Task: estimate the SevenNet-l3i5 (machine-learned potential) result for trigonal Pd3AuInSn in P3m1.
Answer: frequency of the lowest Γ-point optical mode (negative values denote imaginary frequencies) 43.95 cm⁻¹

Q: What does HSE06 give for AlB2-type HfB2 (+3% uniaxial strain along [11-20], other dimensions held)?
A: The frequency of the lowest Γ-point optical mode (negative values denote imaginary frequencies) is 427.9 cm⁻¹.

Task: estimate the r2SCAN result for Ba3LaO4 in C2/m.
Answer: frequency of the lowest Γ-point optical mode (negative values denote imaginary frequencies) 76.59 cm⁻¹

Q: What does HSE06 give for monoclinic PbZn3Se2STe in Cm (on the lattice of CdZn3Se2STe)?
A: The frequency of the lowest Γ-point optical mode (negative values denote imaginary frequencies) is 28.49 cm⁻¹.

Task: estimate the PBEsol result for Hf2Ti2O in P-3m1 (on the lattice of Hf2Zr2O).
Answer: frequency of the lowest Γ-point optical mode (negative values denote imaginary frequencies) 57.13 cm⁻¹

Task: estimate the r2SCAN result for rhombohedral BaBiO3 in R-3.
Answer: frequency of the lowest Γ-point optical mode (negative values denote imaginary frequencies) -25.94 cm⁻¹

Task: estimate the PBEsol result for tetragonal In2HfZn3 in P4/mmm.
Answer: frequency of the lowest Γ-point optical mode (negative values denote imaginary frequencies) 51.12 cm⁻¹

Task: estimate the r2SCAN result for monoclinic SrMgYWO6 in Cm.
Answer: frequency of the lowest Γ-point optical mode (negative values denote imaginary frequencies) 111.3 cm⁻¹